Computed values

| Crystal | Symmetry | System | Method | Result |
|---|---|---|---|---|
| monoclinic Hf$_4$PtSi$_3$ | #6 | +4.5% biaxial strain in the (001) plane | WC | density of states within about 0.2 eV of the Fermi energy 0.623 states/eV per atom |
| orthorhombic Fe$_5$Co$_2$Pd$_2$Pt | #38 | - | PBEsol | density of states within about 0.2 eV of the Fermi energy 0.769 states/eV per atom; degree of spin polarisation around E$_F$ -57.22 %; maximum atom-resolved spin moment 2.830 μ_B |
| rhombohedral CrVO$_3$ | #161 | - | PBEsol | density of states within about 0.2 eV of the Fermi energy 0.507 states/eV per atom; degree of spin polarisation around E$_F$ -100 %; maximum atom-resolved spin moment 2.469 μ_B |
| rhombohedral PbGe$_2$C | #160 | +1.6% biaxial strain in the (11-20) plane, other dimensions held | PBEsol | density of states within about 0.2 eV of the Fermi energy 0.134 states/eV per atom; strain energy 5.320 meV/atom; avg. in-plane stress (+ = tension) 2.568 GPa |
| LaY | P-6m2 | - | LDA | density of states within about 0.2 eV of the Fermi energy 1.706 states/eV per atom; Fermi velocity averaged over the Fermi surface 2.943 10⁵ m/s |
| Ni2AgAl | Fm-3m | on the lattice of Ni2GaAl | PBEsol+SOC | density of states within about 0.2 eV of the Fermi energy 0.539 states/eV per atom; Fermi velocity averaged over the Fermi surface 5.397 10⁵ m/s; maximum atom-resolved spin moment 0.000 μ_B |
| monoclinic TiIrPd$_2$Si$_4$ | #6 | -2% biaxial strain in the (001) plane | PBE | density of states within about 0.2 eV of the Fermi energy 0.292 states/eV per atom |
| monoclinic AlBSb$_2$ | #12 | - | rVV10 | density of states within about 0.2 eV of the Fermi energy 0.118 states/eV per atom |
| monoclinic VPtTe$_4$ | #10 | -1.5% biaxial strain in the (100) plane | PBE+D3(BJ) | density of states within about 0.2 eV of the Fermi energy 0.536 states/eV per atom; degree of spin polarisation around E$_F$ 41.83 %; maximum atom-resolved spin moment 1.528 μ_B; strain energy 3.351 meV/atom; avg. in-plane stress (+ = tension) -1.423 GPa |
| trigonal Cu$_2$BaGeO$_4$ | #164 | - | r2SCAN | density of states within about 0.2 eV of the Fermi energy 0.608 states/eV per atom; degree of spin polarisation around E$_F$ -71.52 %; maximum atom-resolved spin moment 0.160 μ_B |
| CoCu | C2/m | - | LAK | density of states within about 0.2 eV of the Fermi energy 0.560 states/eV per atom; Fermi velocity averaged over the Fermi surface 4.147 10⁵ m/s; degree of spin polarisation around E$_F$ -51.70 %; maximum atom-resolved spin moment 1.909 μ_B |
| orthorhombic ScTaB$_4$ | #47 | - | revPBE | density of states within about 0.2 eV of the Fermi energy 0.115 states/eV per atom |